Calculated properties

[HSE] orthorhombic Na2Zn2Si2O7 (No. 20): computed bandgap energy = 5.23 eV
[r2SCAN+U+rVV10] Tl4Ni7(PO4)6 (Cm): computed bandgap energy = 3.41 eV
[r²SCAN] hexagonal BaCuP (No. 194): computed bandgap energy = 0.00 eV
[GGA-PBEsol] tetragonal LaFeSi (No. 129): computed bandgap energy = 0.00 eV
[r²SCAN] tetragonal Ti3Fe2Be (No. 123): computed bandgap energy = 0.00 eV
[HSE] Magnéli phase V7O13: computed bandgap energy = 1.31 eV
[G0W0 with spin-orbit coupling] orthorhombic CdZn4Se4S (No. 44): computed bandgap energy = 2.53 eV
[HSE] monoclinic C6H14N4 (No. 15): computed bandgap energy = 4.22 eV